Relaxed structures from a DFT study of interstitial Ag at the Zn core of the 30° Shockley partial in ZnS (F-43m)

They can include metastable forms and reference structures, such as a clean host or a free molecule. Learned potentials proposed many of the starting structures, and made any amorphous part.

Carriers that the clean core traps (288 S and 288 Zn atoms, charge -2), relaxed in r2SCAN:
576
Lattice="20.4859 -18.6917 0.9476 19.2474 18.6917 -1.1336 0 0 15.2456" pbc="T T T"
Zn 12.667 9.684 -0.459
Zn 25.904 9.759 -0.522
S 12.691 12.034 -0.452
S 25.895 12.073 -0.483
S 21.553 5.832 -0.372
Zn 17.11 6.579 -0.367
Zn 23.742 6.626 -0.426
S 17.1 8.921 -0.396
S 23.713 8.953 -0.442
Zn 19.301 9.709 -0.392
S 19.314 12.045 -0.367
Zn 14.904 12.808 -0.377
Zn 21.518 12.844 -0.397
Zn 21.624 3.499 -0.289
S 21.553 15.175 -0.328
Zn 17.17 15.94 -0.286
Zn 19.61 0.384 -0.105
Zn 12.993 0.326 -0.027
Zn 17.56 -2.729 0.086
Zn 24.197 -2.723 0.101
S 15.389 -3.521 0.166
S 28.76 -3.446 0.199
Zn 28.743 -5.803 0.3
S 13.264 -6.659 0.362
Zn 11.036 -2.736 0.392
Zn 8.857 -5.843 0.56
S 8.84 -3.544 0.644
S 35.441 -3.544 0.649
Zn 30.995 -2.682 0.575
Zn 4.516 -2.707 0.75
S 37.777 -0.412 0.774
Zn 35.595 0.375 0.837
S 4.586 -0.373 0.856
S 31.108 -0.371 0.862
Zn 2.424 0.412 0.925
Zn 9.139 0.307 0.965
S 35.744 2.709 1.008
Zn 4.835 3.519 1.099
S 9.327 2.675 1.221
Zn 31.39 3.551 1.157
S 31.439 5.876 1.2
S 29.207 2.858 1.296
Zn 7.124 6.6 1.252
S 11.561 5.761 1.411
Zn 27.03 6.673 1.362
S 27.009 8.988 1.371
Zn 24.812 12.867 1.434
Zn 11.575 3.374 1.46
S 18.241 5.821 1.544
S 24.855 5.844 1.469
Zn 13.766 6.546 1.491
Zn 20.437 6.604 1.533
S 13.777 8.902 1.453
S 20.412 8.938 1.511
Zn 15.982 9.686 1.506
Zn 22.61 9.733 1.47
S 16.006 12.029 1.528
S 22.61 12.061 1.5
Zn 18.213 12.82 1.542
S 27.152 -0.436 1.627
S 16.12 2.706 1.6
S 22.743 2.718 1.619
Zn 18.307 3.483 1.624
Zn 24.925 3.511 1.554
S 18.261 15.157 1.612
Zn 20.471 15.962 1.587
S 20.727 -0.397 1.813
Zn 16.314 0.371 1.811
Zn 22.908 0.387 1.791
S 14.167 -0.414 1.883
S 23.087 -15.943 2.036
S 18.685 -3.508 1.998
S 25.334 -3.51 2.019
Zn 20.872 -2.726 1.974
Zn 27.542 -2.698 2.039
Zn 18.693 -15.179 2.077
S 18.763 -12.845 2.139
S 25.377 -12.826 2.12
Zn 20.966 -12.056 2.108
S 20.986 -9.721 2.122
Zn 23.192 -8.945 2.125
S 16.555 -6.623 2.15
S 23.179 -6.609 2.084
Zn 18.743 -5.835 2.088
Zn 25.387 -5.84 2.12
Zn 14.261 -2.733 2.068
Zn 29.209 0.606 2.055
Zn 14.389 -12.062 2.23
S 27.624 -9.734 2.189
Zn 16.579 -8.946 2.173
S 29.849 -6.606 2.225
S 14.39 -9.743 2.259
Zn 29.838 -8.966 2.279
Zn 12.158 -5.876 2.276
S 12.126 -3.587 2.261
Zn 9.97 -8.945 2.403
S 9.954 -6.637 2.449
Zn 32.071 -5.863 2.395
S 32.115 -3.524 2.468
S 5.58 -3.506 2.642
Zn 7.796 -2.697 2.57
Zn 34.339 -2.748 2.559
S 34.486 -0.415 2.721
Zn 38.877 0.392 2.688
S 1.321 -0.39 2.822
S 7.836 -0.389 2.751
Zn 32.265 0.347 2.813
Zn 5.707 0.408 2.766
Zn 34.645 3.494 2.921
S 5.932 2.748 3.005
S 32.46 2.701 3.03
Zn 8.203 3.439 3.112
Zn 30.339 6.655 3.12
S 8.221 5.81 3.165
S 10.455 8.919 3.25
Zn 28.205 3.595 3.271
S 28.136 5.92 3.253
Zn 10.447 6.551 3.299
Zn 25.906 9.758 3.287
S 25.896 12.072 3.328
S 12.764 2.667 3.407
S 26.043 2.719 3.439
S 14.909 5.802 3.407
S 21.555 5.833 3.439
Zn 17.109 6.58 3.442
Zn 23.747 6.623 3.377
S 17.099 8.922 3.414
S 23.714 8.952 3.368
Zn 12.667 9.682 3.351
Zn 19.301 9.709 3.417
S 12.692 12.031 3.357
S 19.313 12.046 3.443
Zn 14.902 12.808 3.433
Zn 21.517 12.844 3.413
S 19.444 2.717 3.54
Zn 14.954 3.452 3.484
Zn 21.629 3.499 3.516
S 21.552 15.175 3.482
Zn 17.169 15.942 3.525
Zn 26.245 0.369 3.622
S 10.933 -0.544 3.702
S 17.444 -0.4 3.731
S 24.029 -0.39 3.706
Zn 19.612 0.386 3.704
Zn 12.993 0.326 3.784
Zn 21.994 -15.166 3.945
S 22.004 -3.499 3.891
Zn 17.562 -2.727 3.897
Zn 24.205 -2.715 3.903
S 19.784 -15.963 3.973
S 22.066 -12.827 4.009
Zn 24.282 -12.051 4.024
S 24.308 -9.706 4.034
Zn 19.879 -8.943 4.029
S 19.863 -6.611 3.996
S 26.533 -6.587 4.035
Zn 22.062 -5.832 3.983
S 15.392 -3.519 3.978
S 28.763 -3.412 3.996
S 15.475 -12.864 4.121
Zn 17.668 -12.064 4.052
S 17.683 -9.732 4.073
Zn 26.525 -8.938 4.085
Zn 15.44 -5.837 4.058
Zn 28.742 -5.772 4.104
Zn 13.284 -8.966 4.174
S 13.266 -6.658 4.173
Zn 11.036 -2.735 4.203
S 11.08 -9.72 4.294
Zn 8.857 -5.843 4.371
Zn 31.02 -2.729 4.386
Zn 29.306 0.605 4.385
S 8.84 -3.544 4.455
S 35.441 -3.543 4.46
Zn 4.515 -2.707 4.56
S 37.781 -0.41 4.586
Zn 35.593 0.372 4.635
S 4.585 -0.373 4.666
Zn 2.423 0.412 4.735
S 31.364 -0.462 4.81
Zn 9.138 0.307 4.775
S 35.745 2.708 4.813
Zn 4.835 3.52 4.91
S 9.326 2.675 5.032
Zn 31.428 3.563 4.951
S 31.452 5.884 5.009
Zn 7.124 6.6 5.063
S 29.263 2.851 5.194
S 11.561 5.761 5.222
Zn 27.031 6.675 5.161
S 27.01 8.99 5.183
Zn 24.812 12.867 5.244
Zn 11.574 3.374 5.27
Zn 24.929 3.512 5.32
S 24.856 5.846 5.278
Zn 13.766 6.545 5.301
Zn 20.436 6.605 5.34
S 13.776 8.901 5.265
S 20.411 8.939 5.321
Zn 15.981 9.685 5.316
Zn 22.61 9.733 5.278
S 16.006 12.029 5.338
S 22.61 12.062 5.31
S 16.119 2.707 5.41
S 22.747 2.722 5.427
Zn 18.306 3.485 5.431
S 18.241 5.823 5.354
Zn 18.213 12.82 5.352
S 18.262 15.157 5.423
Zn 20.472 15.963 5.398
S 20.731 -0.394 5.623
S 27.405 -0.338 5.582
Zn 16.314 0.373 5.62
Zn 22.908 0.392 5.582
S 14.167 -0.414 5.694
S 23.087 -15.942 5.846
S 18.69 -3.504 5.811
S 25.369 -3.475 5.825
Zn 20.876 -2.724 5.783
Zn 27.573 -2.642 5.843
Zn 18.694 -15.179 5.884
S 18.766 -12.844 5.949
S 25.377 -12.826 5.931
Zn 20.969 -12.052 5.918
S 20.992 -9.714 5.933
Zn 23.198 -8.933 5.934
S 23.193 -6.594 5.894
Zn 18.746 -5.832 5.899
Zn 25.402 -5.815 5.924
Zn 14.261 -2.732 5.879
Zn 14.401 -12.055 6.035
S 27.624 -9.733 6
Zn 16.583 -8.942 5.983
S 16.559 -6.619 5.961
S 29.849 -6.605 6.029
S 14.395 -9.738 6.07
Zn 29.837 -8.966 6.087
Zn 12.159 -5.875 6.086
S 12.126 -3.586 6.072
Zn 9.97 -8.944 6.21
Zn 32.078 -5.891 6.214
S 9.954 -6.636 6.26
S 32.13 -3.556 6.299
Zn 34.349 -2.764 6.377
Zn 7.795 -2.696 6.381
S 5.579 -3.506 6.452
Zn 38.88 0.393 6.499
S 1.323 -0.389 6.634
S 7.835 -0.388 6.562
S 34.564 -0.431 6.576
Zn 5.706 0.409 6.576
Zn 32.412 0.408 6.654
Zn 34.694 3.513 6.734
S 5.932 2.749 6.816
S 32.503 2.732 6.849
Zn 8.202 3.44 6.923
Zn 30.343 6.66 6.917
Zn 28.149 3.624 7.04
S 8.221 5.81 6.976
S 28.134 5.931 7.069
Zn 10.447 6.551 7.11
S 10.454 8.919 7.06
Zn 25.904 9.76 7.096
S 25.895 12.074 7.139
S 12.763 2.667 7.218
S 14.908 5.802 7.218
S 21.553 5.836 7.248
Zn 23.743 6.627 7.18
S 17.098 8.922 7.225
S 23.712 8.954 7.178
Zn 12.669 9.674 7.167
Zn 19.3 9.71 7.227
S 12.697 12.022 7.179
Zn 14.909 12.799 7.248
Zn 21.517 12.845 7.223
S 19.441 2.719 7.348
S 26.014 2.749 7.256
Zn 14.952 3.453 7.294
Zn 21.624 3.504 7.316
Zn 17.108 6.58 7.252
S 19.313 12.046 7.254
S 21.552 15.176 7.293
Zn 17.179 15.936 7.341
Zn 26.187 0.422 7.384
S 10.931 -0.544 7.512
S 17.443 -0.399 7.54
S 24.026 -0.389 7.511
Zn 19.611 0.389 7.511
Zn 12.99 0.327 7.593
S 22.014 -3.493 7.701
Zn 17.562 -2.726 7.708
Zn 24.216 -2.72 7.704
S 19.783 -15.961 7.784
Zn 21.995 -15.165 7.755
S 22.066 -12.826 7.82
Zn 24.282 -12.049 7.835
S 24.308 -9.704 7.845
Zn 19.885 -8.938 7.839
S 19.869 -6.606 7.806
S 26.531 -6.584 7.846
Zn 22.067 -5.828 7.792
S 15.392 -3.518 7.789
S 28.757 -3.43 7.811
S 15.486 -12.851 7.933
Zn 17.68 -12.056 7.862
S 17.688 -9.726 7.884
Zn 26.524 -8.938 7.895
Zn 15.441 -5.836 7.869
Zn 28.744 -5.797 7.913
Zn 13.285 -8.964 7.982
S 13.266 -6.657 7.984
Zn 11.035 -2.735 8.014
S 11.08 -9.718 8.104
Zn 8.856 -5.843 8.181
Zn 30.994 -2.769 8.178
S 35.45 -3.552 8.279
S 8.839 -3.544 8.266
Zn 4.516 -2.706 8.371
S 37.808 -0.416 8.414
S 4.586 -0.372 8.478
S 31.209 -0.41 8.517
Zn 2.425 0.413 8.547
Zn 35.64 0.383 8.479
Zn 9.137 0.307 8.586
S 35.762 2.715 8.636
Zn 4.835 3.52 8.721
S 9.326 2.675 8.843
Zn 31.469 3.585 8.752
S 31.444 5.891 8.818
Zn 29.257 0.626 8.88
Zn 7.124 6.601 8.874
S 29.255 2.871 8.967
S 11.561 5.761 9.034
Zn 27.021 6.685 8.975
S 27.008 8.995 8.996
Zn 11.574 3.374 9.082
Zn 24.895 3.536 9.138
S 24.847 5.86 9.091
Zn 13.767 6.543 9.115
Zn 20.432 6.608 9.149
S 13.778 8.899 9.081
S 20.41 8.941 9.131
Zn 15.984 9.681 9.131
Zn 22.608 9.736 9.087
S 22.609 12.064 9.121
Zn 24.811 12.87 9.055
S 16.115 2.707 9.22
S 22.73 2.725 9.236
Zn 18.301 3.486 9.239
S 18.238 5.824 9.164
S 16.01 12.025 9.154
Zn 18.217 12.816 9.167
S 18.267 15.153 9.24
Zn 20.476 15.96 9.212
S 20.728 -0.394 9.43
S 27.316 -0.382 9.377
Zn 16.308 0.373 9.428
Zn 22.9 0.399 9.391
S 14.163 -0.414 9.503
S 18.691 -3.504 9.62
S 25.363 -3.478 9.641
Zn 20.877 -2.724 9.593
S 23.087 -15.941 9.658
Zn 18.711 -15.173 9.701
S 25.378 -12.825 9.742
Zn 20.974 -12.049 9.73
S 20.992 -9.712 9.745
Zn 23.198 -8.934 9.747
S 23.192 -6.593 9.707
Zn 18.747 -5.832 9.709
Zn 25.4 -5.825 9.739
Zn 14.26 -2.733 9.69
Zn 27.58 -2.728 9.679
S 18.77 -12.84 9.763
Zn 14.403 -12.052 9.846
S 27.625 -9.731 9.811
Zn 16.583 -8.941 9.794
S 16.559 -6.619 9.772
S 29.851 -6.605 9.843
S 14.393 -9.737 9.88
Zn 29.84 -8.969 9.899
Zn 12.158 -5.875 9.896
S 12.124 -3.586 9.883
Zn 9.97 -8.943 10.021
Zn 32.076 -5.877 10.022
S 9.953 -6.636 10.071
S 32.116 -3.525 10.097
Zn 34.35 -2.767 10.183
Zn 7.796 -2.696 10.192
S 5.58 -3.504 10.263
Zn 38.895 0.395 10.325
S 7.836 -0.388 10.373
S 34.494 -0.422 10.359
Zn 5.707 0.409 10.388
Zn 32.346 0.42 10.434
S 1.333 -0.392 10.45
Zn 34.69 3.514 10.548
S 5.933 2.749 10.627
S 32.484 2.736 10.656
Zn 8.203 3.44 10.734
Zn 30.344 6.662 10.739
S 8.222 5.81 10.787
Zn 28.122 3.621 10.878
S 28.134 5.92 10.87
Zn 10.448 6.551 10.922
S 10.456 8.919 10.871
Zn 25.9 9.767 10.907
S 12.764 2.667 11.03
S 14.91 5.8 11.032
Zn 23.731 6.637 10.996
S 17.1 8.92 11.039
S 23.709 8.961 10.989
Zn 12.668 9.683 10.977
Zn 19.302 9.708 11.041
S 12.692 12.035 10.986
S 25.894 12.079 10.95
Zn 21.519 12.843 11.037
S 25.996 2.751 11.058
Zn 14.954 3.451 11.108
Zn 21.608 3.509 11.129
S 21.545 5.839 11.058
Zn 17.11 6.578 11.067
S 19.316 12.043 11.068
Zn 14.907 12.803 11.058
S 21.555 15.174 11.107
Zn 26.156 0.439 11.247
S 19.43 2.718 11.157
Zn 17.175 15.939 11.151
S 10.933 -0.543 11.325
S 17.432 -0.402 11.347
S 24.011 -0.394 11.315
Zn 19.595 0.388 11.314
Zn 12.992 0.326 11.407
S 22.008 -3.496 11.513
Zn 17.559 -2.729 11.518
Zn 24.208 -2.726 11.529
S 19.79 -15.96 11.602
Zn 22.001 -15.164 11.57
S 22.068 -12.825 11.633
Zn 24.284 -12.05 11.647
S 19.866 -6.608 11.618
Zn 22.064 -5.831 11.606
S 15.389 -3.52 11.599
S 28.753 -3.439 11.638
S 15.479 -12.851 11.745
Zn 17.677 -12.057 11.675
S 17.685 -9.727 11.696
S 24.307 -9.705 11.657
Zn 19.883 -8.94 11.652
Zn 26.524 -8.941 11.708
S 26.528 -6.586 11.66
Zn 15.439 -5.838 11.68
Zn 28.744 -5.81 11.733
Zn 13.284 -8.965 11.795
S 13.264 -6.658 11.795
Zn 11.036 -2.735 11.826
S 11.077 -9.719 11.915
Zn 8.856 -5.842 11.994
Zn 30.991 -2.761 12.002
S 8.84 -3.543 12.077
S 35.444 -3.546 12.087
Zn 4.518 -2.707 12.184
S 37.778 -0.411 12.213
S 4.59 -0.373 12.291
S 31.185 -0.403 12.312
Zn 35.601 0.381 12.277
Zn 9.138 0.308 12.398
Zn 2.43 0.412 12.363
S 35.749 2.713 12.445
Zn 4.837 3.519 12.534
Zn 31.46 3.581 12.587
S 31.439 5.888 12.634
S 9.326 2.676 12.655
Zn 7.125 6.599 12.686
Zn 29.248 0.627 12.797
S 29.243 2.873 12.775
S 11.561 5.762 12.846
Zn 27.016 6.688 12.783
S 27.006 8.997 12.8
Zn 11.575 3.374 12.894
S 24.841 5.863 12.896
Zn 13.767 6.546 12.926
S 13.777 8.902 12.889
S 20.412 8.938 12.946
Zn 15.983 9.684 12.942
Zn 22.609 9.734 12.905
S 22.61 12.062 12.936
Zn 24.812 12.868 12.87
S 16.118 2.705 13.035
S 22.716 2.725 13.039
Zn 24.879 3.541 12.963
S 18.24 5.821 12.979
Zn 20.435 6.604 12.969
S 16.008 12.028 12.963
Zn 18.215 12.818 12.977
S 18.263 15.156 13.048
Zn 20.474 15.961 13.022
Zn 18.305 3.483 13.058
S 20.698 -0.401 13.231
S 27.292 -0.39 13.167
Zn 16.313 0.371 13.245
Zn 22.861 0.398 13.192
S 14.166 -0.415 13.317
S 18.683 -3.509 13.431
Zn 20.869 -2.729 13.406
S 23.09 -15.942 13.472
Zn 18.702 -15.176 13.513
Zn 20.97 -12.052 13.542
S 23.188 -6.598 13.519
Zn 18.742 -5.836 13.521
S 25.355 -3.482 13.457
Zn 14.261 -2.733 13.502
Zn 27.572 -2.734 13.516
S 18.765 -12.842 13.574
S 25.378 -12.826 13.554
S 20.989 -9.716 13.557
S 27.625 -9.734 13.622
Zn 16.58 -8.944 13.607
Zn 23.196 -8.937 13.559
S 16.555 -6.622 13.583
Zn 25.396 -5.828 13.557
Zn 14.398 -12.054 13.663
S 14.389 -9.739 13.692
Zn 29.84 -8.972 13.712
S 29.851 -6.611 13.657
Zn 12.158 -5.876 13.709
S 12.125 -3.587 13.695
Zn 9.969 -8.943 13.836
Zn 32.072 -5.867 13.835
S 9.953 -6.636 13.882
S 32.108 -3.52 13.912
Zn 34.339 -2.762 13.995
Zn 7.796 -2.696 14.005
S 5.581 -3.505 14.077
Zn 38.88 0.393 14.126
S 7.838 -0.388 14.186
S 34.484 -0.421 14.162
Zn 5.709 0.408 14.202
S 1.322 -0.391 14.257
Zn 32.321 0.397 14.298
S 5.934 2.748 14.44
Zn 34.67 3.508 14.363
S 32.475 2.729 14.473
Zn 8.204 3.44 14.546
S 8.222 5.81 14.599
Zn 30.336 6.657 14.563
Zn 28.113 3.632 14.708
S 28.122 5.936 14.671
Zn 10.448 6.551 14.734
S 10.455 8.92 14.685
S 12.764 2.667 14.842
S 14.91 5.801 14.842
S 25.979 2.748 14.852
Zn 14.955 3.452 14.92
Zn 26.099 0.429 15.026
S 19.441 2.715 14.975
S 10.934 -0.544 15.137
S 23.948 -0.401 15.1
S 17.441 -0.402 15.165
S 21.997 -3.504 15.323
S 19.784 -15.962 15.411
Zn 21.996 -15.167 15.38
S 22.065 -12.828 15.444
S 19.86 -6.613 15.429
Zn 22.058 -5.836 15.418
Zn 17.671 -12.061 15.487
Zn 24.281 -12.053 15.458
S 17.682 -9.731 15.507
S 24.306 -9.709 15.468
Zn 19.879 -8.944 15.463
Zn 26.523 -8.944 15.519
S 26.528 -6.593 15.471
Zn 15.438 -5.839 15.493
S 15.476 -12.855 15.557
Zn 13.282 -8.967 15.61
S 11.077 -9.72 15.727
